Calculated properties

C₇H₁₄Cl₂N₆OS₂ (P1̄, triclinic)
functional: r2SCAN+rVV10 shifted to the HSE06 gap
photon energy at which the direct absorption coefficient reaches 1 μm⁻¹: 4.06 eV
calculated absorption onset relative to the band gap: 0.09 eV
photon energy at which the direct absorption coefficient reaches 10 μm⁻¹: 4.22 eV
direct optical absorption coefficient α at λ = 589 nm: 0.00 per μm
photovoltaic efficiency limit of a 0.5 μm film from direct optical transitions: 0.0 %

C₁₂H₁₄AgN₇O₃ (C2/c, monoclinic)
functional: r2SCAN+rVV10
ΔE_hull: 342 meV per atom
cohesive energy: 4.67 eV per atom
calculated density: 2.05 g/cc

NpInMgCl₆ (P3̄1c, trigonal)
functional: r2SCAN+U
average volume of magnesium atoms by Bader partitioning: 5.6 Å^3
average volume of indium atoms by Bader partitioning: 33.2 Å^3
average volume of neptunium atoms by Bader partitioning: 21.7 Å^3
average volume of chlorine atoms by Bader partitioning: 35.0 Å^3

GdNaCs₂At₆ (Fm3̄m, cubic)
functional: r2SCAN+rVV10
ΔEf: -1.4 eV per atom